First-principles data

Crystal, Symmetry, Functional, Result
"GaSe with 30% InSe, doped with 10^16.15 cm⁻³ Cd, grown at 510 °C with anion share 1", -, r2SCAN, common logarithm of the number of holes per cubic centimeter 16.10; acceptor transition level relative to the VBM 0.105 eV; supersaturation Δμ -0.0710 eV
γ-GeSe, P63mc, r2SCAN+D4, net magnetic moment μ 0.0 μB/atom
"GaAs, doped with 10^18.5 cm⁻³ Zn, grown at 900 °C with anion share 0.5", -, r2SCAN, common logarithm of the number of holes per cubic centimeter 18.50; supersaturation Δμ -1.10 eV
Sn in the Si(001) surface at a strain of +2% and Br chemical potential Δμ = −0.48 eV, -, DFT (r2SCAN), E_surf 0.790 J/m2; threshold chemical potential for clearing -1.10 eV; average surface stress τ_avg 0.0889 N/m; distance in μ from phase coexistence 0.60 eV